{"formula": "Al(CH2CHCH2)Cl(a) → AlCl(a) + CH2CHCH2(a) at the Al-terminated NiAl(100) surface", "xc": "optB88-vdW//rev-vdW-DF2", "remark": "the same calculation in rev-vdW-DF2 missed its lab check; the saddle has no imaginary mode on a rigid slab; the barrier may be too low, as DFT didn't follow the whole path", "activation barrier relative to the adsorbed reactant [eV]": 0.23}
{"formula": "surface reaction MoCl4* + SiI3* → MoCl3* + SiClI3* on the Si-terminated (10-11) surface of hexagonal MoSi2", "xc": "harmonic transition-state theory on r2SCAN+rVV10//rev-vdW-DF2", "remark": "the same calculation in rev-vdW-DF2 missed its lab check on barriers; the surface itself rearranges; a lower path, on which other bonds change too, may exist", "log10 of the site-normalized backward rate constant in s⁻¹ at unit coverages, 300 °C": 1.7}
{"formula": "Ni at the coincidence boundary between Mo (110) and Ti (0001)", "case": "substitution at the Mo site under greatest compression, one solute per 1.05 nm², 15:14 surface-cell ratio, relative rotation 0.4°, Ti under 1.4% and -0.6% strain", "xc": "DFT-r2SCAN", "remark": "not checked against measurements; an idealized interface, with no sites tried inside the Ti; the partner has distorted; may depend strongly on the coverage", "solute segregation energy, referenced to a substitutional site in bulk Mo (negative values favour segregation) [eV]": 0.08}
{"formula": "SeZn", "case": "P_Se defect, charge state -1, free-carrier scattering neglected, defect concentration 1 × 10²⁰ cm⁻³", "xc": "PBEsol (partly with r2SCAN force constants) + T-matrix and Boltzmann transport", "remark": "the same calculation in r2SCAN missed its lab check on dopants that give free carriers", "lattice thermal conductivity at room temperature with defect scattering from the mass difference only [W/(m·K)]": 17.3}
{"formula": "Ru", "sg": "No. 194", "case": "Cu_Ru + H_i defect complex, separated by 4.27 Å, 1 host atom adjacent to both, 6 Ru around H, 96-site supercell", "xc": "DFT-r2SCAN", "minimum H-Ru distance [angstrom]": 1.92}
{"formula": "AlH(CH3)2 adsorbed on (110)-oriented, Al/Rh-terminated RhAl after prior adsorption of 5.9 Cl atoms per nm²", "case": "supercell area of 1.01 nm²", "xc": "rev-vdW-DF2", "remark": "a bond is so stretched that an adsorbate may be little more than its pieces; the layer rearranges into a higher form than its reference, and a lower one may exist; it may split as it lands", "net QTAIM charge on the adsorbate [e]": 0.85, "adsorption-induced work function shift Δφ [eV]": -0.29, "highest-frequency harmonic mode of the adsorbate [1/cm]": 3024}
{"formula": "gas-phase protolysis Rh(EtCp)(CO)2 + CH3SH → Rh(CH3S)(CO)2 + EtCpH", "case": "EtCpH: 1-ethylcyclopentadiene", "xc": "r2SCAN-D4//ωB97X-D3(BJ)", "remark": "the same calculation in ωB97M-V missed its lab check on transition metals' reaction enthalpies", "ΔH_rxn at 298 K [kJ/mol]": 101.5}
{"formula": "cubic O3Y2", "sg": "No. 206", "case": "Zr_Y defect, Y site surrounded by 6 O atoms averaging 2.28 Å away, m_tot(q = +1) = 0 μB, m_tot(q = 0) = 1 μB, q = +1 not in its ground-state configuration", "xc": "HISS", "remark": "such values missed their lab check", "vertical optical ionization energy, electron to the conduction band, initial charge state 0 [eV]": 1.92}
{"formula": "amorphous In-Ga-Zn-O (In:Ga:Zn = 2:3:1)", "case": "In atom (bonded to 5 O; 3.77 Å from the defect) (the higher in coupling of 2 such) at interstitial H (charge -1; as H on metal; nearest metals Ga at 1.6 Å, In at 2.0 Å, Zn at 3.0 Å, Ga at 3.1 Å and In at 3.5 Å)", "xc": "LAK on r2SCAN geometries", "remark": "such values missed their lab check, which had only other elements; a learned potential made the glass; usually not the lowest form at this charge; includes a lasting rearrangement of the glass", "¹¹⁵In NQCC (C_Q) [MHz]": 179}
{"formula": "Ge on Si's site near the interface of SiO2 on Si0.75Ge0.25(001) strained to Si", "case": "5.8 Å into the amorphous SiO2 from interface 1, at a site bonded to 4 O, Fermi level at the VBM of Si0.75Ge0.25, against Ge and Si", "xc": "DFT-HSE06", "remark": "one site in one model; not checked against measurements", "E_f (q = 0) [eV]": 3.68}
{"formula": "diamond cubic Si", "sg": "Fd-3m", "case": "Pt on Si's site next to interstitial Na, charge 0, spin 1/2, about C1 symmetry, nucleus: Pt with 4 Si at 2.32 to 2.38 Å and 1 Na at 2.67 Å, part of the defect and with the most spin", "xc": "PBEsol on HSE06 geometries", "remark": "transition-metal guests' couplings missed their lab check; the ground state is unsure; the orbital term is left out, and may be large", "axial component (A_∥ − A_iso)/2 of the ¹⁹⁵Pt hyperfine tensor [MHz]": 171}
{"formula": "SiO2-covered Si(001) (model #3)", "case": "O atom (bonded to 2 Si at 1.61 Å with an angle of 140°; 3.6 Å from the defect's centre; 3.0 Å into the amorphous SiO2 from the interface) at a Si dangling bond (backed by three Si, a centre of the Pb family) with added SH (charge 0; 0.3 Å into the amorphous SiO2 from the interface) in a stack", "xc": "r2SCAN ΔSCF on HSE06 geometries", "remark": "atoms' shifts narrowly missed their lab check; one small model of the interface", "O 1s chemical shift from the average binding energy in the bulk-like region of the amorphous SiO2 in the absence of the defect [eV]": -0.36}